Calculated properties

According to rVV10, a neutral Mo-on-Se antisite (site 2 of 2) in W3MoS4Se2Te2 [P3m1] (36-atom cell, from the pure elements) has an energy of formation of 4.6 eV.

According to DFT-HSE06, the P(i)[0] defect in HfPTe [C2/m] (30-atom cell, chemical potentials of the pure elements) (remark: doubtful: it includes the strain energy of another functional's geometry) has an energy of formation of 3.1 eV.

According to r2SCAN+D3(BJ)-ATM, the N(i)[0] defect in Mg7Au [Fm-3m] (64-atom supercell, Au-rich conditions) (remark: doubtful: the cell's symmetry or starting geometry may have kept it from a lower structure) has an energy of formation of -1.3 eV.

At the DFT-r2SCAN level, the Va(Rb)[0] defect (7-fold site) in Rb2AgPS4 [P-1] (32-atom cell, chemical potentials of the pure elements) shows an energy of formation of 3.6 eV.